Calculated properties

Compound & Symmetry & Theory & Remark & top zone-centre optical mode [1/cm] \\
\hline
O6Sc2W & Pnma & DFT-r2SCAN & without LO-TO splitting & 863 \\